Calculated properties

Formula; Theory; d(Ti_ads–N_surf), shortest [Å]; d_min(Ti_ads-Ti_surf) [Å]; d(I_ads–Ti_surf), shortest [Å]; d(N_ads–Ti_surf), shortest [Å]; Maximum Ti-I bond length within the adsorbate [Å]; r(Ti–N) within the adsorbate [Å]
Ti(NH)I4 adsorbed on N/Ti-terminated TiN(100); rev-vdW-DF2; 2.23; 2.95; 2.81; 1.97; 3.03; 1.84